Computed values

Compound; Symmetry; Case; Functional; Remark; Result
La-doped tetragonal (P42/nmc) Hf0.5Zr0.5O2 with La on 6.25% of cation sites and compensating vacancies on 1.56% of O sites; -; clamped to the polar phase's (111) plane at -3% biaxial strain, in its own lowest orientation, one quasi-random Hf15Zr15La2O63 cell; DFT-r2SCAN; "not checked against measurements; the tetragonal cell is distorted, and is tetragonal only on average"; "shortest edge length of the pseudo-cubic unit cell 5.155 Å; intermediate pseudocubic lattice parameter 5.159 Å; longest pseudocubic lattice parameter 5.392 Å"
rutile TiO2 codoped with 1 Be_Ti and 2 F_O per 16 f.u.; -; lowest arrangement found, stress-free, space group P1, the ideal rutile cell's axes a ≤ b; DFT-PBEsol; "not checked against measurements; the rutile cell is partly reconstructed; the rutile cell can't hold a distortion that may lower it; undoped rutile TiO2 comes out much too soft; includes local shifts around the defects"; "site-averaged Ti polar displacement δa 0.031 Å; mean Ti polar displacement ⟨ub⟩ 0.009 Å; mean Ti polar displacement along the c axis 0.010 Å; formal-charge ionic polarization 11.2 μC cm⁻²"
tungsten disilicide; I4/mmm, tetragonal; point defect H_{i}; r²SCAN + defect scattering theory; "not checked against measurements; only the initial slope, as a whole at.% may add far less; may not be converged with the cell's size"; "average residual resistivity per at.% over crystal directions, dilute limit 6.87 μΩ cm per at.%; specific residual resistivity along the a axis (dilute limit) 7.30 μΩ cm per at.%; out-of-plane (c-axis) residual resistivity per at.%, dilute limit 6.01 μΩ cm per at.%"
silicon; -; point defect O_{Si}, neutral, O relaxed off the site, like an interstitial beside a vacancy, 1e20 defects/cm³; HSE06 (partly with r²SCAN force constants) + T-matrix and Boltzmann transport; "the same calculation in r2SCAN missed its lab check; from a small supercell, whose images affect the defect strongly"; "mode-averaged phonon scattering rate at 1 THz due solely to defect-induced mass disorder 0.0047 ns⁻¹; mode-averaged phonon scattering rate at 1.5 THz due solely to defect-induced mass disorder 0.025 ns⁻¹; mode-averaged phonon scattering rate at 2 THz due solely to defect-induced mass disorder 0.083 ns⁻¹; mode-averaged phonon scattering rate at 3 THz due solely to defect-induced mass disorder 0.57 ns⁻¹; mode-averaged phonon scattering rate at 4 THz due solely to defect-induced mass disorder 3.6 ns⁻¹; mode-averaged phonon scattering rate at 6 THz due solely to defect-induced mass disorder 12 ns⁻¹"
the reaction RuCp2(g) + 25/2 O2(g) → Ru(s) + 10 CO2(g) + 5 H2O(g); -; -; ωB97M-V with measured sublimation enthalpies; this method missed its lab check; enthalpy of reaction at 298 K -54.68 eV
freestanding (001)-oriented film of TiO2 in the α-PbO2 structure (Pbcn, 2 cation layers thick); -; indexed on a 4.5 × 5.5 × 4.9 Å cell, bare; r²SCAN+rVV10; "not checked against measurements; these methods wrongly put other TiO2 phases below rutile"; relative energy of the corresponding bulk phase (bulk rutile, P42/mnm, taken as zero) -26.6 meV per cation
pentatitanium trisilicide; P63/mcm, hexagonal; Li impurity, rich limits set by the pure elements or spontaneous vacancies, ignoring other compounds; optB86b-vdW on r²SCAN geometries; the same calculation in r2SCAN missed its lab check; "equilibrium Ea for Ti-vacancy-assisted diffusion from the ground-state site, Ti-rich 5.20 eV; activation energy for Ti-vacancy-mediated diffusion at equilibrium under Si-rich conditions, referenced to the most stable site 3.93 eV"
gas-phase dissociation Se(iPr)2⁻ (in loosely held pieces) → Se(iPr) + iPr⁻; -; -; ωB97M-V//ωB97X-D3(BJ); "not checked against measurements; the ion is at best metastable"; ΔE_diss(0 K) 2.34 eV
bare copper(111); -; "reaction [C4H9O3P]H* + Hf(MeCp)2Me(OMe) → [C4H9O3P]Hf(MeCp)2(OMe)* + CH4 (Hf(MeCp)2Me(OMe) = methoxo(methyl)bis(methylcyclopentadienyl)hafnium) at a full inhibitor layer of butylphosphonic acid (bound by BuPO3H2 → PC4H10O3* + ½ H2; 5.4 per nm²), less one molecule per cell,, 1.48 nm² cell, gas at 10 Pa"; transition-state theory on r²SCAN+rVV10; "not checked against measurements; the reference layer relaxed to a lower form; with estimated vibrations"; "log10(r_net / s⁻¹) per site at 150 °C, competing reactions neglected -21.9; log10(r_net / s⁻¹) per site at 250 °C, competing reactions neglected -18.4; log10(r_net / s⁻¹) per site at 350 °C, competing reactions neglected -16.0"
molybdenum; -; r2SCAN structure; PBEsol + Boltzmann transport with a constant mean free path; "the same calculation in r2SCAN missed its lab check; the mean Hall coefficient's sign depends on the scattering that is assumed"; ordinary low-field Hall coefficient RH at 295 K (negative for electrons) -0.036 ×10⁻¹⁰ m³/C
amorphous mixed oxide of indium, gallium and zinc in the atomic proportions 2:1:1; -; Zn atom (bonded to 4 O at 1.88 to 2.07 Å), defect-free, quenched sample 5; LAK on r²SCAN geometries; "such values missed their lab check; a learned potential made the glass"; nuclear quadrupole coupling constant C_Q of ⁶⁷Zn -25.4 MHz
B33 PtZr; -; r2SCAN structure, axes a < c < b; DFT-HSE06; the lattice has imaginary phonons at 295 K in one or more functionals; "ρλ along the a axis at constant λ 13.0 ×10⁻¹⁶ Ω m²; (ρ₀λ)_b, constant mean free path 23.5 ×10⁻¹⁶ Ω m²; resistivity–mean free path product for transport along c, constant-λ approximation 23.9 ×10⁻¹⁶ Ω m²; product of bulk resistivity and electron mean free path ρ0λ (constant λ, conductivity averaged over directions) 18.6 ×10⁻¹⁶ Ω m²"
amorphous In-Ga-Zn oxide (In:Ga:Zn = 1:3:2); -; "O atom (of a hydroxyl; neighbours Ga at 1.95 Å (which has 3 O), In at 2.15 Å (6 O); H at 0.988 Å; 0.99 Å from the defect) at interstitial H (charge -1; as a hydroxyl; nearest metals Ga at 2.4 Å, In at 2.7 Å, In at 2.8 Å, Ga at 3.1 Å and Zn at 3.4 Å)"; HSE06 on r²SCAN geometries; "such values missed their lab check; a learned potential made the glass; metals trap two of the electrons, and in HSE06 such forms are almost never as stable as charge +1"; "oxygen-17 quadrupolar coupling C_Q 5.94 MHz; asymmetry parameter η of the electric field gradient tensor 0.72"
an isolated pair of neutral Br and W atoms; -; lowest electronic state found; scalar-relativistic r²SCAN; -; "HOMO energy at 0.35 Å -2.80 eV; HOMO energy at 0.4 Å -3.42 eV; HOMO energy at 0.45 Å -4.08 eV; HOMO energy at 0.5 Å -3.60 eV; HOMO energy at 0.6 Å -3.25 eV; HOMO energy at 0.7 Å -3.34 eV"
zinc(II) oxide; -; (Zn_{i}–N_{O}) defect complex, charge +1, atom: N with 5 Zn at 1.94 to 2.03 Å, part of the defect; r²SCAN ΔSCF; such values missed their lab check; "ΔEB(N 1s) relative to N_O (q = -1) 1.82 eV; N 1s initial-state CLS vs. N_O (q = -1) 1.83 eV; final-state contribution to the N 1s core-level shift relative to N on the O site in charge state -1 -0.01 eV"
gas-phase dissociation GaMe2(OMe) → GaMe2 + OCH3; -; -; B2GP-PLYP-D3(BJ)//ωB97X-D3(BJ); not checked against measurements; BDE at 0 K 4.12 eV
•Si≡Si3 defect near the Si2N2O/Si(001) interface; -; 1.0 Å into the Si from interface 2, total charge 0, reaction: Si-H + H′2 → Si-H′ + HH′; HSE06 + transition-state theory with a kT/h prefactor; "one path at one site in one model; this method missed its lab check"; "log10(k_forward [s⁻¹]), ZPE included, at 125 °C -10.8; log10(k_forward [s⁻¹]), ZPE included, at 400 °C -0.9; log10 of the ZPE-corrected reverse rate constant in s⁻¹ at 125 °C -10.8; log10 of the ZPE-corrected reverse rate constant in s⁻¹ at 400 °C -0.9"
the aqueous oxidation of the Si-H bond of Si(SiH3)2(OH)-H (a cluster model of silicon) by H2O2; -; 3 further explicit waters, etchant at 1 mol/L, an alternative to the lowest path found, one-step oxidation; LC-ωPBE-D3(BJ)/SMD//B3LYP-D4; this method missed its lab check; overall free-energy barrier ΔG‡ (25 °C, largest climb from the reactants or any earlier minimum) 189.6 kJ/mol
Al2O3 on GaN(0001); -; model's 60 Ga atoms bonded to four N in the GaN in a stack; PBEsol on HSE06 geometries; "atoms' shifts narrowly missed their lab check; one small model of the interface; the glass has partly ordered"; "mean initial-state ΔBE(Ga 2p) relative to the GaN interior average 0.02 eV; minimum initial-state Ga 2p core-level shift relative to the mean line inside the GaN -0.11 eV; highest initial-state contribution to the Ga 2p XPS shift from the mean line inside the GaN 0.23 eV"
Al3Zr; I4/mmm; 0.2 at.% excess Zr, D023 structure; PBEsol + transition-state theory with r²SCAN vibrations; "the same calculation in r2SCAN missed its lab check on diffusion in compounds; may not be converged with the cell's size; a lower path may exist"; "Arrhenius activation energy of the c-axis mass-transport diffusion coefficient of Zr (not the tracer coefficient) at 300 °C 3.36 eV; log10 D_Zr (cm²/s) at 100 °C, ∥ c, net transport, not tracer -48.5; log10 D_Zr (cm²/s) at 300 °C, ∥ c, net transport, not tracer -32.7; log10 D_Zr (cm²/s) at 400 °C, ∥ c, net transport, not tracer -28.3"
polar o-HfO2 with 25% of the cations replaced by Ti; -; stress-free, one quasi-random Hf24Ti8O64 cell, uniform polarization reversal with the polar and spacer layers swapping roles; r²SCAN+rVV10; -; "transition-state cell volume normalised by the number of cation sites 33.35 Å^3; calculated bandgap energy (at the transition state) 3.4 eV"
gas-phase reaction SiH3(Me-amd) → SiH2(Me-amd) + H; -; Me-amd: N,N'-dimethylacetamidinato; a collision-limit estimate on r²SCAN-D4//PBE0-D3(BJ); not checked against measurements; "upper-limit estimate of log10(k∞ / s⁻¹) at T = 200 °C -22.3; upper-limit estimate of log10(k∞ / s⁻¹) at T = 300 °C -15.4; upper-limit estimate of log10(k∞ / s⁻¹) at T = 400 °C -10.5"
an isolated pair of neutral V and Pd atoms; -; lowest electronic state found, relative to the separate atoms; scalar-relativistic CCSD(T); "not checked against measurements; less sure, as one determinant describes the pair poorly"; "interaction energy at a separation of 1.8 Å -0.150 eV; interaction energy at a separation of 2 Å -1.741 eV"
gas-phase reaction Ni(thd)2 → Ni(thd) + thd; -; thd: 2,2,6,6-tetramethyl-3,5-heptanedionato; a collision-limit estimate on ωB97M-V//PBE0-D3(BJ); "not checked against measurements; spin-contaminated; a ground state's spin is unsure"; "upper-limit estimate of log10(k∞ / s⁻¹) at T = 200 °C -19.6; upper-limit estimate of log10(k∞ / s⁻¹) at T = 300 °C -12.1; upper-limit estimate of log10(k∞ / s⁻¹) at T = 400 °C -6.9"
gaseous ReI3⁻; -; sextet, anion of: rhenium triiodide; B2GP-PLYP-D3(BJ)//ωB97X-D3(BJ); -; electronic energy of the quartet relative to the sextet 0.43 eV
SiO2/Si(111) interface; -; "Si atom (bonded to 4 O at 1.58 to 1.65 Å; 3.1 Å from the defect's centre; 4.7 Å into the amorphous SiO2 from the interface) at interstitial H (charge +1; 5.1 Å into the amorphous SiO2 from the interface) in a stack"; DFT-HSE06; one small model of the interface; ground-state intrinsic atomic orbital (IAO) charge on the silicon atom 1.85 e
amorphous mixed oxide of indium, gallium and zinc in the atomic proportions 10:1:1; -; "In atom (bonded to 5 O; 3.02 Å from the defect) at interstitial H (charge +1; as a hydroxyl; nearest metals In at 2.7 Å, In at 2.7 Å, In at 2.8 Å, In at 2.8 Å and In at 2.9 Å)"; LAK on r²SCAN geometries; "such values missed their lab check, which had only other elements; a learned potential made the glass"; QCC C_Q for In-115 -101 MHz
the gas-phase dissociative ionization e⁻ + CFCl2Br → CFCl2 + Br⁺ + 2 e⁻; -; -; ωB97M-V//ωB97X-D3(BJ); -; thermochemical threshold Eth(0 K) 14.19 eV
gas-phase reaction GaMe2Cl → GaMe2 + Cl; -; -; a collision-limit estimate on CCSD(T)//PBE0-D3(BJ); not checked against measurements; "upper-limit estimate of log10(k∞ / s⁻¹) at T = 200 °C -33.6; upper-limit estimate of log10(k∞ / s⁻¹) at T = 300 °C -24.8; upper-limit estimate of log10(k∞ / s⁻¹) at T = 400 °C -18.7"
4-atom Rh nanocluster on the hydroxylated α-Al2O3(0001) surface carrying 15.3 bridging OH per nm²; -; lowest form found, unreacted with the surface; HSE06+D3(BJ)//r²SCAN+rVV10; the same calculation in r2SCAN+rVV10 missed its lab check; "island binding energy per atom with respect to well-separated adatoms (> 0 if bound) 1.35 eV; Eb = (E_slab + n E_atom − E_cluster/slab)/n 2.40 eV; energy required to break up into separate 2- and 2-atom clusters on the surface 2.88 eV"
protolytic elimination of C2H6 from Ga(C2H5)3 + N2H4 to form Ga(NH2NH)(C2H5)2 in the gas phase; -; -; transition-state theory with Eckart tunneling on PW6B95-D3(BJ)//ωB97X-D3(BJ); the same calculation in ωB97M-V missed its lab check on rates; "log10 of the high-pressure-limit rate constant (cm³ molecule⁻¹ s⁻¹) at 100 °C -22.9; log10 of the high-pressure-limit rate constant (cm³ molecule⁻¹ s⁻¹) at 200 °C -21.2; log10 of the high-pressure-limit rate constant (cm³ molecule⁻¹ s⁻¹) at 300 °C -20.1; log10 of the high-pressure-limit rate constant (cm³ molecule⁻¹ s⁻¹) at 400 °C -19.2"
SnS-type monolayer SnS; -; at +4% strain along the zigzag axis with the other axis held, in a form with the polar displacement turned along the zigzag axis, on the polar form's lattice; r²SCAN+rVV10; not checked against measurements; total-energy difference E − E(polar) 82.70 meV per 4-atom cell